Calculated properties

When tetragonal ordered ZrSiTe0.5Se0.25S0.25 [I4mm, no. 107] is calculated with optB88-vdW (remark: doubtful: it includes the strain energy of another functional's geometry), the energy relative to the composition-weighted average of Zr2Si2TeSe and Zr2Si2TeS in their P4mm forms is 2.397 meV per atom.